Calculated properties

tetragonal zinc aluminum selenide(101) (I-42m), film thickness 9.7 Å by DFT-r2SCAN → surface formation energy 0.60 J/m^2
YNbSi (P4/nmm), (001) surface, 15.4 Å film by DFT (LDA) (remark: doubtful: it includes the strain energy of another functional's geometry) → surface formation energy 1.14 J/m^2
rhombohedral As2PtRb4(11-20) (R-3m), film thickness 11.6 Å by DFT-PBEsol → surface formation energy 0.26 J/m^2
monoclinic ordered GaP0.75Sb0.25(010) (Cm), film thickness 7.9 Å by AM05 (remark: doubtful: it includes the strain energy of another functional's geometry) → surface formation energy 0.64 J/m^2
rhombohedral Ge2V3W3(10-10) (R32), film thickness 7.9 Å by DFT-PBEsol → surface formation energy 2.88 J/m^2
orthorhombic Hg2InRbTe4(010) (I222), film thickness 13.2 Å by r2SCAN+D3(BJ)+SOC → surface formation energy 0.21 J/m^2
BaMg2AuSi (I4mm), (100) surface, 4.5 Å film by PET-OMat-S (machine-learned potential) → surface formation energy 0.68 J/m^2
rhombohedral F6GaNi(10-10) (R-3), film thickness 5.6 Å by PET-OMat-S (machine-learned potential) → surface formation energy 0.55 J/m^2
hexagonal CaPPt(11-20) (P-6m2), film thickness 16.1 Å by SevenNet-l3i5 (machine-learned potential) → surface formation energy 0.88 J/m^2
Ba2GeO4 (I4/mmm), (001) surface, 19.4 Å film by DFT-PBEsol → surface formation energy 0.36 J/m^2
cubic CuLaRhY(110) (F-43m), film thickness 4.9 Å by DFT-r2SCAN → surface formation energy 0.78 J/m^2
tetragonal AgHfNb(001) (P4/nmm), film thickness 9.6 Å by PET-OMat-S (machine-learned potential) → surface formation energy 2.77 J/m^2
monoclinic Mg5O6V(010) (C2/m), film thickness 4.5 Å by DFT-PBEsol → surface formation energy 1.98 J/m^2
orthorhombic Ge2PdPt5Si(010) (Amm2), film thickness 17.1 Å by DFT-r2SCAN → surface formation energy 1.35 J/m^2
tetragonal Ga5Mn2(100) (P4/mbm), film thickness 13.0 Å by DFT-PBEsol → surface formation energy 1.38 J/m^2
tetragonal Ga5HfMg2(100) (I4/mmm), film thickness 4.0 Å by DFT-PBEsol → surface formation energy 1.09 J/m^2
tetragonal MgTi(101) (P4/nmm), film thickness 16.4 Å by DFT-r2SCAN → surface formation energy 1.48 J/m^2
monoclinic FeSi2Ti2(010) (C2/m), film thickness 5.6 Å by r2SCAN+rVV10 (remark: doubtful: it includes the strain energy of another functional's geometry) → surface formation energy 2.64 J/m^2
hexagonal FeHf2V3(10-10) (P6_3/mmc), film thickness 13.3 Å by DFT-HSE06 (remark: doubtful: it includes the strain energy of another functional's geometry) → surface formation energy 2.45 J/m^2
monoclinic BeI3Rb(001) (C2/m), film thickness 18.0 Å by DFT-HSE06 → surface formation energy 0.03 J/m^2
tetragonal tantalum diboride(100) (I4_1/amd), film thickness 4.8 Å by r2SCAN+rVV10 → surface formation energy 3.08 J/m^2
orthorhombic AlV5(100) (Cmmm), film thickness 8.6 Å by BEEF-vdW (remark: doubtful: it includes the strain energy of another functional's geometry) → surface formation energy 2.51 J/m^2
monoclinic Au9Ca3Sn2(010) (C2/m), film thickness 10.4 Å by r2SCAN+SOC (remark: doubtful: it includes the strain energy of another functional's geometry) → surface formation energy 0.93 J/m^2
Al2PAs (P-6m2), (11-20) surface, 9.1 Å film by DFT-PBEsol → surface formation energy 0.43 J/m^2
hexagonal CN2Nb2W(11-20) (P-6m2), film thickness 5.9 Å by DFT-r2SCAN → surface formation energy 2.94 J/m^2
cubic aluminum(001) (P4_132), film thickness 5.2 Å by r2SCAN+D4 → surface formation energy 1.08 J/m^2; vs measured: Al (fcc, Fm-3m): mean surface energy 1.14 J/m²
orthorhombic TaTi3(100) (Imm2), film thickness 7.0 Å by DFT-HSE06 (remark: doubtful: it includes the strain energy of another functional's geometry) → surface formation energy 2.20 J/m^2
rhombohedral AlLa2Pd6(0001) (R-3m), film thickness 11.6 Å by DFT-HSE06 (remark: doubtful: it includes the strain energy of another functional's geometry) → surface formation energy 0.88 J/m^2
rhombohedral AgBiSn(11-20) (R-3m), film thickness 6.7 Å by DFT-r2SCAN → surface formation energy 0.47 J/m^2
NiSbAs (Pmn21), (100) surface, 9.3 Å film by DFT-r2SCAN → surface formation energy 1.02 J/m^2
tetragonal HfPt7(100) (I4/mmm), film thickness 7.9 Å by DFT-PBEsol → surface formation energy 2.34 J/m^2
Ta2NbO6 (P42/mnm), (101) surface, 8.6 Å film by DFT-r2SCAN → surface formation energy 1.83 J/m^2